Computed values

## Li2BaCrO4 (No. 121)
PBEsol results
K0: 83 GPa

## Ta2Cr2AlC3 (P63/mmc)
MACE-MPA-0 (machine-learned potential) results
K0: 213 GPa

## WCu7 (No. 225), on the lattice of WRh7
PBEsol results
K0: 86 GPa

## Pb2NbIrO6 (No. 225), on the lattice of Ba2NbIrO6
SevenNet-l3i5 (machine-learned potential) results
K0: 171 GPa